Calculated properties

BEEF-vdW run on Ti2Sn (space group P6_3/mmc) (remark: doubtful: it includes the strain energy of another functional's geometry) finished: formation energy = -0.29 eV/atom
RPA@PBEsol run on CoCu (space group Pm-3m) (remark: doubtful: it includes the strain energy of another functional's geometry) finished: formation energy = 0.23 eV/atom
LDA run on FeAlSi2 (space group Cmcm) finished: density of states within about 0.2 eV of the Fermi level = 0.368 states/eV per atom
PBEsol run on iridium pernitride (space group Pnnm) finished: formation energy = 0.25 eV/atom
PBEsol run on 4H-ZnS (space group P63mc), +1% uniaxial strain along [0001] finished: mean transverse strain = -0.248 %
rVV10 run on CAl4Cl6O (space group R3m), at 2 GPa finished: volume = 23.6 Å³/atom
r²SCAN+rVV10 run on W2Ta3Ni (space group P4/mmm) finished: calculated band gap = 0.00 eV
PBEsol run on CoIrGe2 (space group P21), +0.8% uniaxial strain along [001] finished: density of states within about 0.2 eV of the Fermi level = 0.370 states/eV per atom
rev-vdW-DF2 run on AgNbO3 (space group C2/m) finished: median energy of the optical transitions = 5.867 eV
HSE06 run on TiCoNiAl (space group P4222) finished: formation energy = -0.38 eV/atom
PBEsol+D3(BJ) run on SrGa2P2 (space group P6_3/mmc) finished: volume = 21.4 Å³/atom
HSE06 run on CrCo2 (space group Cmcm), biaxially strained by +2% in the (001) plane, cell otherwise fixed finished: calculated band gap = 0.00 eV